First-principles data

Ge5Si7 (P3m1, No. 156) by DFT-r2SCAN → hole mass (harmonic mean over directions) 0.164 m_e
Cs2SnH6 (P-3m1, No. 164) by DFT (LDA) (remark: doubtful) → hole mass (harmonic mean over directions) 0.691 m_e
BaSrMgSb2 (Cmc21) by rev-vdW-DF2 → hole mass (harmonic mean over directions) 0.347 m_e
GaAl2P2As (I-4m2) by mTASK → hole mass (harmonic mean over directions) 0.311 m_e
Al7As5Sb2 (R3m, No. 160) by DFT-PBEsol → hole mass (harmonic mean over directions) 0.280 m_e, shear modulus (Hill average) 35.50 GPa, Young's modulus (Hill average) 90.16 GPa, elastic constant C11 118.6 GPa, elastic constant C12 40.80 GPa
Be2Hg2ZnS5 (I-4m2, No. 119) by DFT-r2SCAN → hole mass (harmonic mean over directions) 0.384 m_e
Na4Be4AsP3 (I4mm, No. 107) by DFT-PBEsol → hole mass (harmonic mean over directions) 0.339 m_e, shear modulus (Hill average) 36.49 GPa, Young's modulus (Hill average) 88.43 GPa, highest zone-centre vibration of the computed cell 580.1 cm⁻¹, energy of mixing from NaBeP and NaBeAs in the P4/nmm structure 1.755 meV/atom, Poisson's ratio (Hill average) 0.212
AlInGaBAs4 (Pm, No. 6) by HSEsol (remark: doubtful) → hole mass (harmonic mean over directions) 0.184 m_e